DFT results

Compound & Symmetry & Case & Functional & Remark & Result \\
\hline
AsGe4Li4P3 & #160 & - & PET-OMat-S (machine-learned potential) & - & Hill shear modulus 29.65 GPa; Young's modulus (Voigt–Reuss–Hill average) 69.92 GPa; elastic stiffness coefficient c11 103.4 GPa; elastic stiffness coefficient c12 18.40 GPa; elastic stiffness coefficient c13 14.66 GPa; elastic stiffness coefficient c33 47.39 GPa \\
Al6Si5 & #167 & fixed Al6Ge5 cell & evGW0@r2SCAN & - & calculated minimum vertical band gap 1.073 eV \\
NbRuIrMo & Pmmm & - & SCAN & - & DOS within ~0.2 eV of E_F 0.935 states/eV per atom; mean magnitude of the group velocity on the Fermi surface 5.488 10⁵ m/s \\
CrNb5 & #65 & - & r²SCAN & - & maximum distance from Cr to its first-shell neighbors 2.858 angstrom \\
I4K2Se & #139 & - & r²SCAN & without LO-TO splitting & top zone-centre optical mode 142 cm-1 \\
Ga4PSb3 & #8 & biaxially strained by -1.6% in the (001) plane & LDA & - & DOS within ~0.2 eV of E_F 0.034 states/eV per atom \\
GeSe2Ta & #187 & - & LAK & - & DOS within ~0.2 eV of E_F 0.432 states/eV per atom; mean magnitude of the group velocity on the Fermi surface 4.682 10⁵ m/s \\
S2Sc3 & #166 & - & r²SCAN & - & DOS within ~0.2 eV of E_F 0.854 states/eV per atom \\